Calculated properties

Task: estimate the GGA-PBE result for the Li2FCl (11-20) surface in P3m1, no. 156 (14.2 Å thick layer).
Answer: EA 1.91 eV

Q: What does GGA-PBEsol give for a (001) surface slab of sodium thallide (film thickness ~8 Å)?
A: The lattice constant a is 5.289 Å, the b is 5.289 Å, the avg. NN distance rNN is 3.238 Å and the vertical distance between the top and bottom atoms is 6.402 Å.

Q: What does GGA-PBEsol give for GaPtFeMn in F-43m, no. 216?
A: The net spin moment is 1.25 μB per atom.

Q: What does RPBE give for the (001) surface of stishovite (SiO2) in P42/mnm (5.4 Å film)?
A: The VBM depth below vacuum is 7.84 eV.
Measurements on SiO2 (amorphous) find an ionisation energy of 9.4 eV.

Q: What does GGA-PBEsol give for the (100) surface of YNbO4 in P21 (15.3 Å film)?
A: The avg. NN distance rNN is 1.995 Å, the distance between the top and bottom atomic planes of the slab is 14.72 Å and the shortest interatomic distance d_min is 1.817 Å.

Q: What does r²SCAN give for v(Te)× (site 2 of 3) in a sheet of ordered Bi2Se0.5Te2.5 (supercell of 20 atoms) (remark: doubtful)?
A: The EA is 4.39 eV.

Task: estimate the revPBE result for B-phase vanadium(IV) oxide.
Answer: net spin moment 0.33 μB per atom

Q: What does GGA-PBE give for the ordered Ge0.75Sn0.25 (10-10) surface in P-3m1, no. 164 (3.6 Å layer with hydrogen surface passivation) (remark: doubtful: it includes the strain energy of another functional's geometry)?
A: The γ (relative to bulk and molecular H2) is 0.305 J m-2.

Q: What does GGA-PBEsol give for a (110) surface slab of indium monoarsenide (around 11 angstroms thick, outermost arsenic swapped out for phosphorus)?
A: The EA is 4.37 eV.

Q: What does GGA-PBE give for the ordered TiGe0.5Si1.5 (100) surface in C2, no. 5 (8.4 Å thick layer)?
A: The WF is 4.20 eV.

Q: What does GGA-PBE give for the (11-20) surface of CuSi2P3 in P3m1 (7.5 Å film)?
A: The D(E) averaged from about 0.2 eV below to about 0.2 eV above EF is 0.492 states/eV per atom.

Task: estimate the r²SCAN result for the ordered Hf0.8Zr0.2C (100) surface in C2/m, no. 12 (4.7 Å thick layer) (remark: doubtful: it includes the strain energy of another functional's geometry).
Answer: γ_surf 4.38 J m-2

Q: What does GGA-PBE give for CsAuBr3 perovskite in I4/mmm (remark: doubtful)?
A: The calculated energy band gap is 0.65 eV.
As measured, it has an optical gap of 1.6 eV (distorted perovskite, optical reflectivity).

Task: estimate the GGA-PBEsol result for Se(Br) (13-fold site) in phosgenite-type Pb2CO3Br2 (1 out of 8).
Answer: maximum spin magnetic moment on a single atom 0.364 μ_B

Q: What does DFT-LDA give for a 2D form of HfSnO3 in R-3, no. 148 (2-layer-thick film)?
A: The me* is 1.06 mₑ.

Q: What does DFT-LDA give for the CaF2-type nickel disilicide (111) surface (15.6 Å thick layer) (remark: doubtful: it includes the strain energy of another functional's geometry)?
A: The γ_surf is 1.34 J m-2.

Q: What does GGA-PBE give for the ordered CoGa0.5Al0.5 (110) surface in P4/mmm, no. 123 (4.1 Å thick layer)?
A: The γ_surf is 1.92 J m-2.

Q: What does GGA-PBEsol give for v(Se)× in PdSeS in P2_1/c, no. 14 (supercell of 24 atoms)?
A: The average outward breathing displacement of the defect's nearest neighbours is -0.171 Å and the largest displacement magnitude among host-lattice atoms is 0.535 Å.

Task: estimate the HSE06@PBE result for potassium molybdate(VI) in P-1, no. 2.
Answer: calculated largest energy gap near the Fermi level 6.141 eV and calculated HOMO-LUMO gap 6.141 eV

Task: estimate the GGA-PBE result for MoW5 in Cmmm, no. 65.
Answer: D(E) averaged from about 0.2 eV below to about 0.2 eV above EF 0.500 states/eV per atom

Task: estimate the PET-OMat-S+D3(BJ) (machine-learned potential) result for Cr(Mo) (site 1 of 3) in ordered W0.25Mo0.75S1.25Se0.75 in Cm, no. 8 (1 out of 6).
Answer: energy of substitution 0.66 eV

Task: estimate the GGA-PBE result for the (110) surface of Ag in Fm-3m (10.0 Å film).
Answer: WF 4.15 eV
In the lab, it shows a work function of 4.5 eV (single crystal, (110) face).

Q: What does HSE03 give for GeSi2N4 in P2_1/m, no. 11?
A: The calculated largest energy gap near the Fermi level is 4.794 eV and the calculated HOMO-LUMO gap is 4.794 eV.

Q: What does GGA-PBEsol give for CrSnO4 in Cmmm?
A: The net spin moment is 0.33 μB per atom.

Task: estimate the GGA-PBE result for Au(Pb) in PbLa2S4 in I-42d, no. 122 (1 out of 4).
Answer: lattice constant a 8.840 Å, cell parameter along the c axis 8.867 Å, average bond length at the dopant site (8 nearest neighbors) 3.063 Å and lattice volume change on a per-atom basis 1.085 %

Q: What does GGA-PBE give for the ordered CdBeS1.5Te0.5 (11-20) surface in P3m1, no. 156 (5.9 Å thick layer)?
A: The calculated energy band gap is 1.88 eV.

Q: What does r2SCAN+rVV10 give for Pt4Ta4S11ClSe4 in P3m1, no. 156?
A: The D(E) averaged from about 0.4 eV below to about 0.4 eV above EF is 0.395 states/eV per atom.

Task: estimate the GGA-PBEsol result for the Ni3Nb (100) surface in Pmmn, no. 59 (4.2 Å thick layer).
Answer: WF 4.89 eV

Task: estimate the GGA-PBE result for Pd(i)× in PdLiO6Cl in P312, no. 149 (supercell of 27 atoms).
Answer: calculated largest energy gap near the Fermi level 0.234 eV and calculated HOMO-LUMO gap 0.234 eV

Task: estimate the DFT-LDA result for FeMnTe2 in P-3m1, no. 164.
Answer: average vF 3.008 10⁵ m/s and maximum spin magnetic moment on a single atom 3.394 μ_B

Q: What does GGA-PBEsol give for ordered Na0.5Li0.5Ge2N3 in Cm, no. 8?
A: The volume is 11.7 Å³/atom.

Q: What does GGA-PBEsol give for Mg2CoRhNi4C2 in I4/mmm?
A: The calculated energy band gap is 0.00 eV.